DFT results

Formula; Space group; System; Theory; Remark; Result; lab value
monoclinic lanthanum scandium aluminum oxide (La2ScAlO6); P21/c; Lu_Sc, 1 in 4; r²SCAN+D3(BJ)-ATM; -; substitution energy 0.71 eV; -
monoclinic intermetallic MoNi4; C2/m; -; r2SCAN; -; incompressibility 214 GPa; -
monoclinic K2W2O7 (potassium ditungstate); P21/c; -; HSE06; -; minimum distance between any two atoms 1.762 Å; -
hexagonal yttrium copper phosphide (YCuP); P63/mmc; Y_i×, 24-atom cell, from the pure elements; HSE06; doubtful: it includes the strain energy of another functional's geometry; ΔE_f 4.91 eV; -
orthorhombic calcium titanate; -; vanadium substitutional on Ti, 1 in 8; HSE06; doubtful; calculated widest band gap in the vicinity of the Fermi level 2.538 eV; undoped CaTiO3 (Pnma): band gap = 3.4 eV (ceramic, approximate)
ZnAl2O4 spinel; Fd-3m; Ir substituting for Zn, 1 in 8; HSE06; -; "calculated widest band gap in the vicinity of the Fermi level 3.575 eV; calculated E_gap (HOMO-LUMO) 3.575 eV; M_tot per cell 3 Bohr magnetons; largest local spin magnetic moment μ_spin 1.806 Bohr magnetons"; -
PbCuF4; C2/m; (010) surface, 11.5 Å film; LDA+U; -; largest local spin magnetic moment μ_spin 0.744 Bohr magnetons; -
trigonal intermetallic Co2AuCu3Sn6(11-20) slab; P312; 3.5 Å film; r2SCAN; -; work function 4.63 eV; -
Pd (palladium); -; W_Pd, 1 in 27; rMS-RPBEl; -; D(E) averaged from about 0.4 eV below to about 0.4 eV above E_F 1.355 states/eV per atom; -
rhombohedral lithium copper chloride (Li3CuCl4); R3m; (11-20) slab, 9.5 Å film; HSE06; -; CBM depth below vacuum 2.04 eV; -
tetragonal intermetallic Zr2TiFe2Cu; I4/mmm; -; MS2; -; D(E) averaged from about 0.4 eV below to about 0.4 eV above E_F 0.653 states/eV per atom; -
tetragonal barium gold germanide (Ba2Au5Ge3); P-4m2; Ar_i×, 30-atom cell; vdW-DF2; -; D(E) averaged from about 0.4 eV below to about 0.4 eV above E_F 0.330 states/eV per atom; -